First-principles data

1. monoclinic Rb3CePu2S6 in C2/m: r²SCAN+rVV10 shortest Pu–S bond length 2.82 Å, shortest Ce–S bond length 2.87 Å, shortest Rb–S bond length 3.31 Å
2. Ca3AuGa3Sn2 in P-62m: r2SCAN shortest Au–Ga bond length 2.81 Å, shortest Ga–Sn bond length 2.89 Å, shortest Ca–Au bond length 2.99 Å
3. Y2Ni3CuAs4 in P-4m2: r2SCAN shortest Ni–As bond length 2.32 Å, shortest Cu–As bond length 2.43 Å, shortest Y–As bond length 3.12 Å
4. Sr2CuF6 in Pba2: r²SCAN+U shortest Cu–F bond length 1.89 Å, shortest Sr–F bond length 2.43 Å
5. orthorhombic ScPdPt in Cmcm: r2SCAN shortest Sc–Pt bond length 2.67 Å, Pd–Pd nearest-neighbor distance 2.71 Å
6. orthorhombic K2SrNpF8 in Pmmm: r2SCAN shortest Np–F bond length 2.21 Å, shortest Sr–F bond length 2.45 Å, shortest K–F bond length 2.58 Å
7. C8H14CdO12 in P-1: r²SCAN+rVV10 shortest H–O bond length 0.98 Å, shortest H–C bond length 1.09 Å, shortest C–O bond length 1.24 Å, shortest Cd–O bond length 2.24 Å
8. monoclinic LiMnRuO6 in C2: r2SCAN shortest Mn–O bond length 1.86 Å, shortest Ru–O bond length 1.86 Å, shortest Li–O bond length 2.09 Å